DFT results

Compound & Space group & System & expt. & Method & Remark & Result \\
\hline
indium monobismuthide & F$\bar{4}$3m & (110) slab, 11.8 Å film & - & DFT-PBEsol & - & electron affinity 4.10 eV \\
AuCu3-type In$_3$Sc & Pm$\bar{3}$m & (111) slab, 5.1 Å film & - & PET-MAD-S 1.6 (machine-learned potential) & - & surface energy 0.78 J/m2 \\
CrLi$_2$O$_3$ & Cc & - & - & DFT-PBE & - & formation energy -2.02 eV/atom \\
ordered CsI$_{0.5}$Br$_{0.5}$ & I4/mmm & Te$_{Br}$, under -0.8% of biaxial strain in the (001) plane, 1 in 8 & - & PET-OMat-S (machine-learned potential) & - & substitution energy 2.66 eV \\
C$_2$TaV & P4/mmm & - & - & PET-OMAD-S (machine-learned potential) & - & lowest optical phonon at the zone centre (negative if imaginary) 166.9 cm⁻¹ \\
rutile magnesium difluoride & P4$_2$/mnm & (001) slab, 13.7 Å film & bulk MgF2 (P42/mnm): band gap 12.0 eV & DFT-r2SCAN & - & computed smallest direct gap 6.962 eV \\
zinc-blende scandium(III) nitride & - & (110) slab, 5.1 Å film & - & DFT-r2SCAN & - & surface energy 1.75 J/m2 \\
Rb2MnTe2 & C2/c & neutral Mn vacancy, 30-atom cell, from the pure elements & - & PET-OMat-S (machine-learned potential) & - & formation energy 1.00 eV \\
Li$_{15}$Si$_4$ & I$\bar{4}$3d & neutral v$_{Si}$, 38-atom cell, Li-rich & - & PET-OMAD-S (machine-learned potential) & - & formation energy 0.15 eV \\
tetragonal magnesium dihydride & - & (001) slab, 9.0 Å film & - & PBEsol+D3(BJ) & doubtful: it includes the strain energy of another functional's geometry & surface energy 0.99 J/m2 \\
wurtzite magnesium selenide & P6$_3$mc & (10$\bar{1}$0) slab, 18.3 Å film & - & DFT-PBEsol & - & surface energy 0.47 J/m2 \\
RuSi$_3$W$_2$Zr$_3$ & - & (010) surface slab, about 12 Å thick ({10-10} on the underlying hexagonal axes), with Ti for the outermost Si & - & DFT-r2SCAN & - & density of states within about 0.2 eV of the Fermi level 0.797 states/eV per atom \\
ordered Sn$_{0.5}$Ge$_{0.5}$O$_2$ & P2$_1$/c & P$_{O}$ (next to 2 Ge and 1 Sn), 6.25% P & - & PW91 & - & computed gap between filled and empty levels 0.000 eV \\
costibite (cobalt sulfoantimonide) & - & (100) slab, 8.9 Å film & - & DFT-PBE & - & density of states within about 0.2 eV of the Fermi level 0.692 states/eV per atom \\
GeO$_4$Ti & Cmmm & (010) slab, 13.0 Å film & - & DFT-PBE & - & ionization energy 7.75 eV \\
Cu$_2$NiPt & C2/m & (010) slab, 6.6 Å film & - & DFT-PBEsol & - & work function 4.75 eV \\